Computed values

r2SCAN run on Ga5PBi2Sb2 (space group R3m, No. 160) finished: density of states within about 0.2 eV of the Fermi level = 0.057 states/eV per atom
MS2 run on vanadium(II) oxide (VO) (space group P-62m, No. 189) finished: density of states within about 0.2 eV of the Fermi level = 0.644 states/eV per atom, spin polarisation near the Fermi level = 77.50 %, largest spin moment on one atom = 1.198 μB
PBEsol run on NbV2C2 (space group R-3m, No. 166) finished: density of states within about 0.2 eV of the Fermi level = 0.524 states/eV per atom, shear modulus (Hill average) = 137.5 GPa, Young's modulus (Hill average) = 347.9 GPa, elastic constant C11 = 483.5 GPa, elastic constant C12 = 114.2 GPa, elastic constant C13 = 148.5 GPa
optB88-vdW run on MoAlGe (space group P3_212, No. 153) finished: density of states within about 0.2 eV of the Fermi level = 0.612 states/eV per atom